Simulation summary

The (110) facet of YbPb (#123) (film thickness 10.0 Å) was studied in r²SCAN, where its calculated electronic band gap equals 0.00 eV.
Within PBEsol, Ta2CrFeRu2 (C2/m) is found to have a calculated electronic band gap of 0.00 eV.
Li9SbAs2 (Immm) was studied in DD-RSH-CAM, where its calculated electronic band gap equals 1.66 eV.
Within HSE12s, the (100) facet of YZrGe (#139) (film thickness 8.2 Å) is found to have a calculated electronic band gap of 0.00 eV.
Within HSE06, MgZrO3 (#62) is found to have a calculated electronic band gap of 5.70 eV.
Within HSE12, the (11-20) facet of HgSnBi2 (#166) (film thickness 8.8 Å) is found to have a calculated electronic band gap of 0.00 eV.
The (110) facet of AgTeSe4 (#13) (film thickness 7.9 Å) was studied in HSE06, where its calculated electronic band gap equals 0.00 eV.
Pb2Sn2Se2STe (Pmm2) was studied in PBEsol, where its calculated electronic band gap equals 0.00 eV.